{"compound": "TiNb5Ni6", "space_group": "Immm, #71", "method": "PBEsol", "cell volume per atom [A^3/atom]": 13.8}
{"compound": "KIn2ClBr2", "space_group": "I4/mmm", "system": "neutral K vacancy, 30-atom cell", "method": "HSE06", "calculated width of the largest electronic gap close to E_F [eV]": 2.218, "calculated E_gap (HOMO-LUMO) [eV]": 0.000}